{"formula": "W2IrCo", "sg": "No. 139", "xc": "r2SCAN meta-GGA", "basal-plane ρλ [10⁻¹⁶ Ω m²]": 7.754, "ρ0 × λ (∥ c) [10⁻¹⁶ Ω m²]": 9.530}
{"formula": "W2C (ditungsten carbide)", "sg": "No. 166", "xc": "r2SCAN meta-GGA", "basal-plane ρλ [10⁻¹⁶ Ω m²]": 7.769, "ρ0 × λ (∥ c) [10⁻¹⁶ Ω m²]": 10.62}
{"formula": "Hf2AgCu", "sg": "No. 123", "xc": "r2SCAN meta-GGA", "basal-plane ρλ [10⁻¹⁶ Ω m²]": 6.037, "ρ0 × λ (∥ c) [10⁻¹⁶ Ω m²]": 11.42}
{"formula": "CaLaAg2As2", "sg": "No. 164", "xc": "DFT (PBEsol)", "basal-plane ρλ [10⁻¹⁶ Ω m²]": 20.09, "ρ0 × λ (∥ c) [10⁻¹⁶ Ω m²]": 48.42, "Poisson's ratio (Voigt–Reuss–Hill average)": 0.284, "polycrystalline longitudinal sound velocity [km/s]": 4.091, "transverse acoustic velocity vT in polycrystalline form [km/s]": 2.245, "θD^el [K]": 264.8}
{"formula": "LaY2TiO", "sg": "No. 123", "xc": "DFT (PBEsol)", "basal-plane ρλ [10⁻¹⁶ Ω m²]": 14.24, "ρ0 × λ (∥ c) [10⁻¹⁶ Ω m²]": 11.63, "Poisson's ratio (Voigt–Reuss–Hill average)": 0.263, "polycrystalline longitudinal sound velocity [km/s]": 4.884, "transverse acoustic velocity vT in polycrystalline form [km/s]": 2.770, "θD^el [K]": 327.2}
{"formula": "Heusler ScPd2Sn", "sg": "No. 225", "case": "uniaxially strained by +1% along [001]", "xc": "r2SCAN meta-GGA", "basal-plane ρλ [10⁻¹⁶ Ω m²]": 14.27, "ρ0 × λ (∥ c) [10⁻¹⁶ Ω m²]": 13.84, "strain-induced change in total energy [meV per atom]": 0.239, "stress along the uniaxial loading direction (positive for tension) [GPa]": 0.434}
{"formula": "PdAgC2", "sg": "No. 166", "xc": "r2SCAN meta-GGA", "basal-plane ρλ [10⁻¹⁶ Ω m²]": 11.77, "ρ0 × λ (∥ c) [10⁻¹⁶ Ω m²]": 16.26}
{"formula": "SrNi2Cu3", "sg": "P6/mmm", "case": "on the lattice of SrNi2Zn3", "xc": "r2SCAN meta-GGA", "basal-plane ρλ [10⁻¹⁶ Ω m²]": 15.12, "ρ0 × λ (∥ c) [10⁻¹⁶ Ω m²]": 13.82}